First-principles data

At the PBEsol level, a 5-atom Ru cluster on hydroxylated monoclinic HfO2(-111), with 2.3 terminal OH and 2.3 bridging OH per nm² (lowest form found, unreacted with the surface) (remark: the same calculation in r2SCAN+rVV10 missed its lab check; rests on an intact structure that is metastable against reacting with the surface) shows an energy per atom relative to the bulk metal of 2.82 eV, an average binding energy per atom of the supported cluster, free-atom reference (positive = bound) of 4.95 eV and a fragmentation energy into adsorbed clusters of 3 and 2 atoms of 4.48 eV.
According to HSE06, a Ga dangling bond (backed by three N) near the interface of SiO2 on the polar faces of GaN (0.7 Å into the GaN from interface 1, the Ga face, (0001), of GaN against SiO2, total charge 0, reaction: Ga• + HCl → Ga-Cl + H) (remark: one path at one site in one model; the released atom ends up bonded, not free; an end point may not be fully relaxed; the path dips below its start; not checked against measurements) has an initial-state energy on the reaction path, measured from the bare neutral dangling bond and isolated HCl of 0.79 eV.
At the rev-vdW-DF2 level, HfF<sub>4</sub>* + SiCl<sub>3</sub>* → HfF<sub>3</sub>* + SiCl<sub>3</sub>F* on Si-terminated HfSi(210), indexed in the b < c < a setting (remark: further bonds break past the saddle) shows a breaking Hf-F bond distance at the TS of 2.67 Å, a F···Si distance in the TS geometry (bond making) of 2.00 Å, a transition-state imaginary-mode wavenumber with immobile slab atoms, sign dropped of 118 1/cm, a net adsorbate charge at the transition state from Bader analysis of -1.11 e and a ZPE difference between transition state and initial state of -0.01 eV.
According to LAK on r2SCAN geometries, a Zn atom (neighbours O at 1.93, 2.02, 2.02 and 2.27 Å; H at 1.88 Å; nearest metal Zn at 2.96 Å; 1.88 Å from the defect) at an O vacancy with one H 2.3 Å away (charge 0; as H on metal; the missing O was bonded to 1 Ga and 2 Zn; the metals nearest to the vacant site are Ga at 1.6 Å, Zn at 2.0 Å, Zn at 2.7 Å, Ga at 3.0 Å and Ga at 3.7 Å) in low-density amorphous structure of InGaZnO<sub>4</sub> at 5.53 grams per cubic centimetre (remark: not checked against measurements; a learned potential made the glass; the structure isn't a minimum in HSE06; it may ionize in a larger cell; the isotropic part lacks core polarization; this form is never the stable one in HSE06) has a ⁶⁷Zn Fermi contact coupling constant of 15.1 MHz, a ⁶⁷Zn hyperfine coupling A<sub>xx</sub> (smallest-magnitude principal value) of 10.6 MHz, a principal value of A(⁶⁷Zn) with the second-largest magnitude of 13.6 MHz and a ⁶⁷Zn hyperfine coupling A<sub>zz</sub> (largest-magnitude principal value) of 21.1 MHz.
According to r2SCAN on r2SCAN+rVV10 geometries, the adsorbed product of the step O-Zr(C5H5)(NMe2)2* + H2O → O-Zr(C5H5)(NMe2)(OH)* + HNMe2 (earlier: ZrCp(NMe2)3 binds at O-H and loses NMe2 as HNMe2) on hydroxylated hexagonal La<sub>2</sub>O<sub>3</sub>(0001) (10.0 OH/nm²) (surface coverage 0.83 nm⁻²) (remark: one of several forms of this termination; the surface is metastable, as it has a lower form; the product may have lower forms) has a ΔVL on adsorption with respect to the adsorbate-free substrate of 0.77 eV.
According to optB88-vdW on rev-vdW-DF2 geometries, an ordered monolayer of the phosphonic acid C18H39O3P (R-PO(OH)2 → RPO3H* + ½ H2, R = octadecyl) on clean Ni(111) single-crystal surface (coverage 3.21 molecules nm⁻², 1 per surface cell) (remark: this kind of calculation missed its lab check; such changes were mostly too negative; noisy by about 0.05 eV) has a ΔΦ of -0.93 eV.
At the r2SCAN+rVV10 level, wurtzite Al0.67Sc0.33N with Mg on 4.17% of the cation sites and Ti on 4.17% of the cation sites (stress-free, one quasi-random Al28Sc16Ti2Mg2N48 cell, uniform polarization reversal through the layered hexagonal structure) (remark: this method missed its lab check; real films switch at far lower fields) shows an ideal coercive field from the steepest point of the switching energy profile, forward of 9.1 MV/cm and an E<sub>c</sub>,int from the path's maximum slope, backward direction of 8.2 MV/cm.
According to HSE06, a Ga–P defect pair (Ga<sub>Ge</sub>–P<sub>Ge</sub>) in α-Ge (most stable configuration of each charge state) has a relaxation volume ΔV<sub>rel</sub> of the 0 charge state of -4.3 Å³, a slope of the defect formation energy versus biaxial strain in the (001) plane (tensile positive) for charge state 0 of 25 meV/% and a ∂E<sub>form</sub>/∂ε for [110] uniaxial loading with free lateral relaxation, tensile strain positive, charge 0 of 12 meV/%.
According to rev-vdW-DF2, SiH2Cl adsorbed on Si-terminated tetragonal MoSi2(112) precovered with 3.6 (Cp) per nm² (1.65 nm² cell) (remark: the search may have missed a lower arrangement of the layer) has a shortest adsorbate-surface Si-Si bond length of 2.38 Å, a longest Si-H bond length in the adsorbate of 1.49 Å and a Si–Cl bond length in the adsorbate of 2.10 Å.
According to PBE0-D3(BJ)/SMD//B3LYP-D4, Si-C oxidation in Si(OH)<sub>2</sub>F-CH<sub>2</sub>SiH<sub>3</sub> (SiC or SiCO cluster model) by peroxyethanoic acid, aqueous (microsolvated by 3 additional H2O, c(etchant) = 1 mol/L, oxidation in multiple steps) (remark: this method missed its lab check; the change with temperature is unreliable) has a per-bond log10 TST rate (rate in s⁻¹) for 1 M etchant at T = 80 °C of -8.1.
At the RPBE level, W migration along the Ti-terminated Ir(111)/TiN(111) coincidence interface (16:13 supercell match, relative rotation 13.9°, with the strain (0.8% and 0.8%) applied to TiN) (remark: the same calculation in r2SCAN missed its lab check; an idealized interface; metastable, as the host can rebuild around the defect) shows an E<sub>seg</sub> relative to the most stable bulk Ir site (negative = bound) of 0.21 eV.
At the LAK on r2SCAN geometries level, an In atom (bonded to 6 O; 3.44 Å from the defect) at an O vacancy holding one H (charge -1; as H on metal; the missing O was bonded to 1 In and 2 Ga; nearest metals In at 1.5 Å, Ga at 2.1 Å, Ga at 2.1 Å, In at 3.2 Å and Ga at 3.4 Å) in amorphous indium-gallium oxide (2:1 In:Ga) (remark: such values missed their lab check, which had only other elements; a learned potential made the glass; the structure isn't a minimum in HSE06; it may ionize in a larger cell; metals trap two of the electrons, and in HSE06 such forms are almost never as stable as charge +1) shows a QCC C_Q for In-115 of 207 MHz.
At the r2SCAN+rVV10 level, a single Co adatom on one layer of pseudomorphic Pt on Ir(111) (remark: the added element's arrangement is assumed) shows a nearest Pt neighbor distance in the transition-state geometry of the most favorable hop of 2.41 Å, a saddle-point height over the outermost atom of the clean surface, lowest-energy hopping path of 1.95 Å, an atoms-in-molecules (AIM) charge at the saddle point of the minimum-barrier hop of 0.58 e and an absolute Hirshfeld spin moment of the adatom at the saddle point of the easiest hop of 2.41 Bohr magnetons.
At the HSE06 level, a Zr atom occupying a Ga lattice site (Zr<sub>Ga</sub>) in ordered Ga<sub>0.25</sub>Al<sub>0.75</sub>P (#215) (ordered alloy) (remark: a further charge may be stable; this method missed its lab check) shows a most positive thermodynamically stable charge state of 1 e and a minimum stable charge state of 0.00 e.
According to r2SCAN+rVV10, wurtzite GaN with Li on 8.33% of the cation sites and Hf on 16.7% of the cation sites (stress-free, one quasi-random Ga36Hf8Li4N48 cell, lowest unconstrained path found for polarization reversal in 48 formula units) has a transition-state cell volume normalised by the number of cation sites of 24.20 Å³, a c/a ratio at the transition state of 1.593 and a calculated band gap E<sub>g</sub> (at the transition state) of 1.6 eV.
At the harmonic transition-state theory on rev-vdW-DF2 level, the dissociation of adsorbed (CH<sub>3</sub>)<sub>3</sub>CNH<sub>2</sub> into adsorbed CH<sub>3</sub>C(CH<sub>2</sub>)(CH<sub>3</sub>)NH<sub>2</sub> and H on CH<sub>2</sub>CHCHCH<sub>2</sub>-precovered Mo(110) (1.8 CH<sub>2</sub>CHCHCH<sub>2</sub> per nm²) (1.12 nm² of surface per periodic cell) (remark: this method missed its lab check on clean surfaces' barriers; the layer has a lower arrangement that the search missed; any barrier to entering the layer is left out; may be too fast, as any rise to the separated fragments isn't counted) shows a log10 of the reactive uptake coefficient at 300 °C, excluding site blocking by the layer of -0.1.
At the r2SCAN level, a Ga–Ti defect pair (Ga<sub>Hf</sub>–Ti<sub>Hf</sub>) in ordered Hf<sub>0.5</sub>Zr<sub>0.5</sub>O<sub>2</sub> (#7) (ordered alloy, lowest-energy configuration for each charge state) (remark: the pair may not be bound; not checked against measurements) shows a (2-/3-) CTL above the VBM of 4.32 eV, a rate of change with pressure of E<sub>T</sub> − E<sub>V</sub> for the (-2/-3) level of 25 meV/GPa and a ∂(E<sub>CBM</sub> − ε(-2/-3))/∂P of -12 meV/GPa.
At the HISS level, a-In-La-O (In:La = 5:1) containing an H_i defect (site average, E<sub>F</sub> at the conduction-band edge, referenced to ½H<sub>2</sub>) (remark: a learned potential made the glass; not checked against measurements) shows an energy required to form the defect in charge state +1 of -0.55 eV and an energy of formation at charge -1, taking only the hydride form for charge -1 of 0.88 eV.
According to RPBE + defect scattering theory, Cl at a vacancy of Al near Al on Hf's site in HfAl intermetallic (#63) (remark: not checked against measurements) has a Δρ<sub>0</sub>,avg/c in the dilute limit of 53.7 μΩ cm per at.%.
At the harmonic transition-state theory on RPBE//rev-vdW-DF2 level, the reaction Cu(hfac)(cod)* → Cu(cyclo[CCH2CH2CHCHCH2CH2CH])(hfac)* + H* on Al-terminated θ-CuAl2(001) precovered with 1.6 hfac per nm² (1.83 nm² cell, cod: 1,5-cyclooctadiene, hfac: hexafluoroacetylacetonate) (remark: the surface itself rearranges; the layer rearranges into a higher form than its reference, and a lower one may exist; an adsorbed state may be short-lived; it may split as it lands; the barrier may be far too high, as the path may not begin at the reactant's lowest pose; may be too fast, as any rise to the separated fragments isn't counted; the reactant is unbound in this method, so this means little) shows a log₁₀ of the forward rate constant k<sub>f</sub> (s⁻¹) at 200 °C of -9.7, a log₁₀ of the forward rate constant k<sub>f</sub> (s⁻¹) at 300 °C of -5.8 and a log₁₀ of the forward rate constant k<sub>f</sub> (s⁻¹) at 400 °C of -3.1.
At the r2SCAN molecular dynamics level, a recoiling Al atom in AlSb (F-43m) (bonded to 4 Sb, 144-atom cell at 0 K, kicked along [-1 0.15 0.55], 46° from pointing at a bonded neighbour, on a line that passes 1.2 Å from the Sb atom 5.0 Å ahead, one trajectory after a recoil of 20.6 eV) shows a kinetic energy of the primary knock-on atom at 36.29 fs of 3.52 eV, a kinetic energy of the primary knock-on atom at 54.05 fs of 7.04 eV, a kinetic energy of the primary knock-on atom at 82.38 fs of 1.36 eV, a kinetic energy of the primary knock-on atom at 122.63 fs of 1.62 eV, a kinetic energy of the primary knock-on atom at 182.13 fs of 1.75 eV and a kinetic energy of the primary knock-on atom at 274.01 fs of 0.65 eV.
According to HSE06 on r2SCAN geometries, an In atom (bonded to 5 O; 3.19 Å from the defect) at interstitial H (charge -1; as H on metal; nearest metals In at 1.9 Å, Zn at 2.0 Å, In at 2.2 Å, In at 3.2 Å and In at 3.2 Å) in amorphous indium-zinc oxide (1:2 In:Zn) (remark: such values missed their lab check, which had only other elements; a learned potential made the glass; usually not the lowest form at this charge) has a QCC C_Q for In-115 of -293 MHz.
At the PBEsol ΔSCF on r2SCAN+rVV10 geometries level, a Si atom (in ClH2Si; bonded to 2 H and Cl, and to N of the surface) of the adsorbed product of the step N-H* + SiH2Cl2 → N-SiH2Cl* + HCl on (111)-oriented TiN with one NH on every N site of the next growth layer (surface coverage 1.08 nm⁻²) (remark: not checked against measurements; an idealized termination; the product may have lower forms) shows a work-function-corrected Si 2p3/2 BE shift (adsorbate-free surface Φ added) relative to Si coordinated by 2 H and 2 Cl in gas-phase SiH<sub>2</sub>Cl<sub>2</sub> of -4.68 eV.
At the CCSD(T)//ωB97X-D3(BJ) level, the reaction of TaHF<sub>4</sub> with H<sub>2</sub> to form TaH<sub>2</sub>F<sub>3</sub> and HF in the gas phase (remark: the same calculation in ωB97M-V missed its lab check on transition metals' reaction enthalpies) shows a heat of reaction ΔH at 298 K of 175.1 kJ mol⁻¹.
According to r2SCAN, layered hexagonal (held flat) Al<sub>0.75</sub>Sc<sub>0.25</sub>N with As on 4.17% of the anion sites (cell and ions relaxed to zero stress, single Al<sub>36</sub>Sc<sub>12</sub>N<sub>46</sub>As<sub>2</sub> SQS cell) (remark: not checked against measurements) has a ΔE relative to wurtzite of 215.2 meV per formula unit.
At the HSE06 on r2SCAN geometries level, an In atom (bonded to 5 O; 3.97 Å from the defect) at an O vacancy with one H 2.2 Å away (charge -1; as H on metal; the missing O was bonded to 2 In and 1 Zn; the metals nearest to the vacant site are In at 1.6 Å, Zn at 1.7 Å, In at 2.4 Å, Ga at 3.3 Å and In at 3.5 Å) in amorphous 3:1:1 indium-gallium-zinc oxide (remark: such values missed their lab check, which had only other elements; a learned potential made the glass; it may ionize in a larger cell; metals trap two of the electrons, and in HSE06 such forms are almost never as stable as charge +1) shows a QCC C_Q for In-115 of 256 MHz.
At the HSE06-D3(BJ)//r2SCAN+rVV10 level, the etch step (*O)2SiF2 + Cl(g) → (*O)SiClF2 + *O• (Cl• breaking the Si-O back bond, from the Si side) on amorphous SiO2 with 4.1 F per nm² (at a site where one Si atom starts bonded to F at 1.56, F at 1.58, O at 1.60, O at 1.61 Å, 1.45 nm² cell) (remark: this method missed its lab check on barriers; a lower path may exist; one patch of a glass that a learned potential made; one site of one small amorphous model; semilocal DFT tends to lower or remove radicals' barriers; the surface is metastable, as it has a lower form) shows an activation energy from the adsorbed state of 1.82 eV, a backward reaction barrier of 0.45 eV and an effective barrier, defined as the largest rise from any state to a later state of 1.82 eV.
According to LAK, Cl-substituted O site in an a-HfO<sub>2</sub> layer stack contacted by TiN(001) electrodes (at interface 1, 2.4 Å away from the last atomic plane of the electrode, bonded to 2×Hf and 1×Ti, 8.6×10¹³ cm⁻²) (remark: one site in one model; includes a wider rearrangement of the stack; only its sign was checked against measurements) has an electron barrier shift (positive for an increase in effective work function) of -0.10 eV.
According to RPBE, TiAl intermetallic (#123) (L1₀, constrained uniaxial strain normal to (100), lateral strains zero) has a σ<sub>true</sub> at 18% tensile strain of 19.7 GPa.
At the PBEsol (partly with r2SCAN force constants) + T-matrix and Boltzmann transport level, an Al interstitial defect (Al<sub>i</sub>) in rutile GeO<sub>2</sub> (#136) (+3 charge state, 1 × 10²⁰ defects per cm³, at 300 K within the relaxation time approximation, excluding scattering by free carriers) (remark: the same calculation in r2SCAN missed its lab check on dopants that give free carriers; the defect's scattering is probably a little low) shows a frequency up to which the spectral thermal conductivity integrates to 50% of κ<sub>lat</sub> of 3.3 THz and a MFP at the 50% point of the phonon thermal conductivity accumulation function of 48 nm.
According to DD-PBE0, a-Sn-Zn-O (Sn:Zn = 2:1) containing an H_i defect (remark: a learned potential made the glass; not checked against measurements) has a σ of the lowest one-hop proton barrier to another O over sites, charge +1 of 0.16 eV.
At the r2SCAN+rVV10 level, the reaction Al-O + HF → Al-F + H-O of one molecule with one Al-O bond in amorphous MgAl2O4 (at one 1.76 Å bond picked for a low transition state, with the attacked Al bonded to 4 O, and the leaving O to 2 Al and 1 Mg at angles of 109° and 151° to the bond) (remark: not checked against measurements; a learned potential made the glass; other bonds change too; the search is unsure in glasses with a metal) shows a pre-reaction complex (PRC) formation energy from the free gas molecule and the empty glass host of -0.62 eV.